First-principles data

monoclinic Ca<sub>2</sub>CrNbO<sub>6</sub> (space group P2<sub>1</sub>/c); r2SCAN+U; quadrupole coupling size (Cr): 1.08 MHz; highest NQR line (Cr): 0.550 MHz; field gradient Vzz (Nb): -1.37 ×10²¹ V/m²; field gradient's asymmetry (Nb): 0.44; quadrupole coupling size (Nb): 10.6 MHz; highest NQR line (Nb): 1.74 MHz
CoNiCuGe2 (space group Pmma); r2SCAN meta-GGA; quadrupole coupling size (Ni): 3.96 MHz; highest NQR line (Ni): 2.22 MHz; field gradient Vzz (Cu): 3.94 ×10²¹ V/m²; field gradient's asymmetry (Cu): 0.40; quadrupole coupling size (Cu): 21.0 MHz; highest NQR line (Cu): 10.8 MHz
orthorhombic SrScCmO<sub>4</sub> (space group Cmc2<sub>1</sub>); r2SCAN meta-GGA; quadrupole coupling size (Sc): 19.6 MHz; highest NQR line (Sc): 4.02 MHz
TiBiSb (space group Ima2); r2SCAN meta-GGA; quadrupole coupling size (Bi): 532 MHz; highest NQR line (Bi): 88.2 MHz; field gradient Vzz (Sb): -18.6 ×10²¹ V/m²; field gradient's asymmetry (Sb): 0.52; quadrupole coupling size (Sb): 244 MHz; highest NQR line (Sb): 69.8 MHz
monoclinic K<sub>3</sub>NaSe<sub>6</sub>Th<sub>2</sub> (space group C2/m); r2SCAN+rVV10; quadrupole coupling size (Th): 902 MHz; highest NQR line (Th): 265 MHz
monoclinic Al<sub>2</sub>Mg<sub>2</sub>Zn<sub>3</sub> (space group C2/m); r2SCAN meta-GGA; quadrupole coupling size (Al): 1.57 MHz; highest NQR line (Al): 0.440 MHz
orthorhombic AlTcTh (space group Pnma); r2SCAN meta-GGA; quadrupole coupling size (Tc): 23.2 MHz; highest NQR line (Tc): 3.83 MHz; field gradient Vzz (Al): 2.20 ×10²¹ V/m²; field gradient's asymmetry (Al): 0.41; quadrupole coupling size (Al): 7.82 MHz; highest NQR line (Al): 2.27 MHz
C11H12ClNO4S (space group P-1); r2SCAN+rVV10; quadrupole coupling size (S): 8.80 MHz; highest NQR line (S): 4.52 MHz; field gradient Vzz (Cl): 35.0 ×10²¹ V/m²; field gradient's asymmetry (Cl): 0.13; quadrupole coupling size (Cl): 69.1 MHz; highest NQR line (Cl): 34.7 MHz
orthorhombic CuLaNi<sub>4</sub> (space group Cmmm); r2SCAN meta-GGA; quadrupole coupling size (Cu): 30.9 MHz; highest NQR line (Cu): 17.5 MHz
orthorhombic MoN<sub>2</sub>OSr (space group Pmc2<sub>1</sub>); r2SCAN meta-GGA; quadrupole coupling size (Mo): 9.03 MHz; highest NQR line (Mo): 2.65 MHz; field gradient Vzz (O): 2.76 ×10²¹ V/m²; field gradient's asymmetry (O): 0.74; quadrupole coupling size (O): 1.71 MHz; highest NQR line (O): 0.473 MHz
Cu5GaAl2 (space group I4/mmm); r2SCAN meta-GGA; quadrupole coupling size (Al): 1.13 MHz; highest NQR line (Al): 0.339 MHz
rhombohedral C<sub>2</sub>TaTi (space group R-3m); r2SCAN meta-GGA; quadrupole coupling size (Ta): 154 MHz; highest NQR line (Ta): 33.0 MHz; field gradient Vzz (C): 0.05 ×10²¹ V/m²; field gradient's asymmetry (C): 0.00
Ba2OIF (space group Cmme); r2SCAN+rVV10; quadrupole coupling size (O): 0.609 MHz; highest NQR line (O): 0.167 MHz; field gradient Vzz (I): -2.93 ×10²¹ V/m²; field gradient's asymmetry (I): 0.21; quadrupole coupling size (I): 48.7 MHz; highest NQR line (I): 14.5 MHz
rhombohedral Ag<sub>3</sub>Cs<sub>2</sub>F<sub>12</sub>Na (space group R-3); r2SCAN meta-GGA; quadrupole coupling size (Na): 1.35 MHz; highest NQR line (Na): 0.674 MHz; field gradient Vzz (Ag): -20.0 ×10²¹ V/m²; field gradient's asymmetry (Ag): 0.07
rhombohedral Cl<sub>6</sub>LiNa<sub>2</sub>Sb (space group R3); r2SCAN+rVV10; quadrupole coupling size (Sb): 0.968 MHz; highest NQR line (Sb): 0.290 MHz
cubic MoNiZr<sub>4</sub> (space group F-43m); r2SCAN meta-GGA; quadrupole coupling size (Ni): 28.7 MHz; highest NQR line (Ni): 14.3 MHz
Hf3ZrNi2 (space group Fmm2); r2SCAN meta-GGA; quadrupole coupling size (Ni): 5.08 MHz; highest NQR line (Ni): 2.54 MHz
BaPdRuO6 (space group P312); r2SCAN meta-GGA; quadrupole coupling size (Ru): 68.1 MHz; highest NQR line (Ru): 18.7 MHz; field gradient Vzz (O): -8.27 ×10²¹ V/m²; field gradient's asymmetry (O): 0.77; quadrupole coupling size (O): 5.12 MHz; highest NQR line (O): 1.41 MHz
NaYbAsS4 (space group Ama2); r2SCAN meta-GGA; quadrupole coupling size (As): 19.3 MHz; highest NQR line (As): 9.92 MHz
TaNbSe4 (space group P-6m2); r2SCAN+rVV10; quadrupole coupling size (Nb): 61.5 MHz; highest NQR line (Nb): 10.3 MHz
orthorhombic Mo<sub>6</sub>Nb<sub>2</sub>VW<sub>3</sub> (space group Immm); r2SCAN meta-GGA; quadrupole coupling size (V): 1.45 MHz; highest NQR line (V): 0.310 MHz
orthorhombic Co<sub>2</sub>TaZr (space group Amm2); r2SCAN meta-GGA; quadrupole coupling size (Ta): 360 MHz; highest NQR line (Ta): 77.0 MHz
Ba2LuCu3O6 (space group P4/mmm); r2SCAN+U; quadrupole coupling size (Lu): 166 MHz; highest NQR line (Lu): 35.5 MHz
Ti2CrIr2PdAl2 (space group P-4m2); r2SCAN meta-GGA; quadrupole coupling size (Cr): 2.89 MHz; highest NQR line (Cr): 1.44 MHz; field gradient Vzz (Pd): 1.16 ×10²¹ V/m²; field gradient's asymmetry (Pd): 0.00; quadrupole coupling size (Pd): 18.6 MHz; highest NQR line (Pd): 5.57 MHz